According to r²SCAN, Ce_Hf in a-HfSiO4 (Δμ_Ce = 0 (fcc), Δμ_Hf = 0 (hcp), E_F − E_VBM = 0, site average) (remark: the same calculation in HSE06 failed its lab check; a learned potential made the glass) has an E_form for charge state +1 of 0.74 eV and an E_form for charge state 0 of 0.75 eV.
At the r2SCAN+rVV10 level, amorphous Si56Mg32Al12 oxide (remark: a learned potential made the glass) shows a density d of 2.69 g/cm^3.
According to r²SCAN, amorphous Al62Nb38 oxide (remark: a learned potential made the glass) has a low-frequency dielectric constant of 13.328.
According to r²SCAN, amorphous Fe36Co32Ta20W12 (remark: a learned potential made the glass) has a density d of 12.2 g/cm^3.
According to r2SCAN with HSE06's shift, a-As-Sb-S-Se (26 at.% Sb, 25 at.% S and 18 at.% Se, balance As) (remark: a learned potential made the glass; this method failed a lab check: Tauc gap, between like materials) has a calculated Tauc optical gap of 1.166 eV.
At the r²SCAN level, amorphous tin zinc silicon oxide (Zn/(Sn+Zn+Si) = 0.32, Si/(Sn+Zn+Si) = 0.12) (remark: a learned potential made the glass) shows a low-frequency dielectric constant of 13.626.
According to r2SCAN+rVV10, amorphous tantalum silicon oxide (Ta0.76Si0.24O2.38) (remark: a learned potential made the glass) has a harmonic heat capacity at 500 K of 0.396 J g⁻¹ K⁻¹ and a harmonic heat capacity at 600 K of 0.414 J g⁻¹ K⁻¹.
According to r2SCAN+rVV10, a-Te-Sb-S-Ge (27 at.% Sb, 12 at.% S and 5 at.% Ge, balance Te) (remark: a learned potential made the glass; this method failed its lab check; its conductivities tend to be low) has an Allen-Feldman thermal conductivity at 100 K of 0.141 W m-1 K-1, an Allen-Feldman thermal conductivity at 150 K of 0.146 W m-1 K-1, an Allen-Feldman thermal conductivity at 200 K of 0.149 W m-1 K-1, an Allen-Feldman thermal conductivity at 250 K of 0.150 W m-1 K-1, an Allen-Feldman thermal conductivity at 400 K of 0.151 W m-1 K-1 and an Allen-Feldman thermal conductivity at 500 K of 0.151 W m-1 K-1.